Simulation summary

| Crystal | Space group | System | Functional | Remark | Axial ¹⁸³W hyperfine coupling b (A∥ = a + 2b) [MHz] |
|---|---|---|---|---|---|
| monoclinic HfO2 | P21/c | Ca(Hf)–W(Hf) complex, charge +1, spin 1/2, about C1 symmetry, nucleus: W with 7 O at 1.81 to 2.30 Å, part of the defect, 3.76 Å from the atom with the most spin | PBEsol on HSE06 geometries | transition-metal guests' couplings missed their lab check; this charge is never the stable one; the isotropic part lacks core polarization | -0.09 |